## Mg2AlSi2 in P4/mbm
DFT (r2SCAN) results
hyperbolic window width: 0.05 eV
average interband dielectric loss factor ε″ over the 800–2500 nm band: 17

## Sc2CO in Pmmn
DFT (r2SCAN) results
formation energy per atom: -2.12 eV per atom